Calculated properties

At the r2SCAN level, Ni2PtSi [P4/mmm, no. 123] shows a real permittivity ε′ at 633 nm of -8.5 and an imaginary dielectric function ε_2(633 nm) of 40.
At the r2SCAN level, Ni2CuAl [I4/mmm, no. 139] shows a real permittivity ε′ at 633 nm of -8.1 and an imaginary dielectric function ε_2(633 nm) of 15.
At the r2SCAN+rVV10 level, Cs2Sc2Sb2S [I4/mmm, no. 139] shows a real permittivity ε′ at 633 nm of 9.2 and an imaginary dielectric function ε_2(633 nm) of 5.5.
At the r2SCAN level, HfGa7 [Fm-3m, no. 225] shows a real permittivity ε′ at 633 nm of -32 and an imaginary dielectric function ε_2(633 nm) of 24.
At the r2SCAN level, Y4RhGa12 [Im-3m, no. 229] shows a real permittivity ε′ at 633 nm of -4.7 and an imaginary dielectric function ε_2(633 nm) of 24.
According to r2SCAN, Sr2PtZn4Ge3 [P-4m2, no. 115] has a real permittivity ε′ at 633 nm of 7.4 and an imaginary dielectric function ε_2(633 nm) of 21.
According to r2SCAN, Y2Pd4Zn3 [Cmce, no. 64] has a real permittivity ε′ at 633 nm of -5.5 and an imaginary dielectric function ε_2(633 nm) of 16.
According to r2SCAN, FeIr3Al4 [P4/mmm, no. 123] has a real permittivity ε′ at 633 nm of 3.5 and an imaginary dielectric function ε_2(633 nm) of 16.
According to r2SCAN, SrNi4Zn8 [I4/mmm] has a real permittivity ε′ at 633 nm of -2.5 and an imaginary dielectric function ε_2(633 nm) of 18.
At the r2SCAN level, Ca2Pt5Si3 [Ibam] shows a real permittivity ε′ at 633 nm of -4.6 and an imaginary dielectric function ε_2(633 nm) of 17.
According to r2SCAN, Y3MgSc3S8 [R-3m, no. 166] has a real permittivity ε′ at 633 nm of -0.90 and an imaginary dielectric function ε_2(633 nm) of 1.8.
According to r2SCAN, Ba2Sr [Immm, no. 71] has a real permittivity ε′ at 633 nm of -5.7 and an imaginary dielectric function ε_2(633 nm) of 8.5.
According to r2SCAN, Sc3RuGa3Si2 [P-62m, no. 189] has a real permittivity ε′ at 633 nm of 9.6 and an imaginary dielectric function ε_2(633 nm) of 19.
According to r2SCAN, Ba2Au3SnGe4 [P-4m2, no. 115] has a real permittivity ε′ at 633 nm of 0.27 and an imaginary dielectric function ε_2(633 nm) of 21.
According to r2SCAN, Ra2PdO4 [I4/mmm, no. 139] has a real permittivity ε′ at 633 nm of 0.74 and an imaginary dielectric function ε_2(633 nm) of 3.3.
At the r2SCAN level, NbRuRhZn [F-43m, no. 216] shows a real permittivity ε′ at 633 nm of 17 and an imaginary dielectric function ε_2(633 nm) of 29.
According to r2SCAN, YZrSi2 [Pmc2_1, no. 26] has a real permittivity ε′ at 633 nm of 4.7 and an imaginary dielectric function ε_2(633 nm) of 16.
According to r2SCAN, SrIrP [P213] has a real permittivity ε′ at 633 nm of 8.4 and an imaginary dielectric function ε_2(633 nm) of 12.
According to r2SCAN, Zr4AsN2S [P-6m2, no. 187] has a real permittivity ε′ at 633 nm of -2.5 and an imaginary dielectric function ε_2(633 nm) of 19.
According to r2SCAN, Ba3Pt2In9 [Immm, no. 71] has a real permittivity ε′ at 633 nm of -3.3 and an imaginary dielectric function ε_2(633 nm) of 20.
According to r2SCAN, LaCoRhAs2 [P4/nmm, no. 129] has a real permittivity ε′ at 633 nm of 2.3 and an imaginary dielectric function ε_2(633 nm) of 12.
According to r2SCAN, Y4AuAl12 [Im-3m] has a real permittivity ε′ at 633 nm of -0.14 and an imaginary dielectric function ε_2(633 nm) of 29.
According to r2SCAN, SrNi4B4 [P4_2/n, no. 86] has a real permittivity ε′ at 633 nm of -1.3 and an imaginary dielectric function ε_2(633 nm) of 15.
At the r2SCAN level, ThPa3O8 [R-3m, no. 166] shows a real permittivity ε′ at 633 nm of 1.3 and an imaginary dielectric function ε_2(633 nm) of 1.6.
At the r2SCAN+rVV10 level, AgTe2Se3 [Immm, no. 71] shows a real permittivity ε′ at 633 nm of -12 and an imaginary dielectric function ε_2(633 nm) of 22.
According to r2SCAN, ordered ZrAs0.75P0.25 [P-3m1, no. 164] has a real permittivity ε′ at 633 nm of -1.5 and an imaginary dielectric function ε_2(633 nm) of 18.
At the r2SCAN level, Sr3In3Ga8 [Immm] shows a real permittivity ε′ at 633 nm of -6.7 and an imaginary dielectric function ε_2(633 nm) of 25.
At the r2SCAN level, YZrCo4 [F-43m, no. 216] shows a real permittivity ε′ at 633 nm of 2.1 and an imaginary dielectric function ε_2(633 nm) of 31.
According to r2SCAN, In6Ga3Sn [R32, no. 155] has a real permittivity ε′ at 633 nm of -37 and an imaginary dielectric function ε_2(633 nm) of 25.
According to r2SCAN, Sc4MgAg3 [Pmmm, no. 47] has a real permittivity ε′ at 633 nm of -2.7 and an imaginary dielectric function ε_2(633 nm) of 10.
At the r2SCAN level, MnRu2As [Fm-3m, no. 225] shows a real permittivity ε′ at 633 nm of 11 and an imaginary dielectric function ε_2(633 nm) of 18.
At the r2SCAN level, ZrNbMo [I4mm, no. 107] shows a real permittivity ε′ at 633 nm of 1.3 and an imaginary dielectric function ε_2(633 nm) of 34.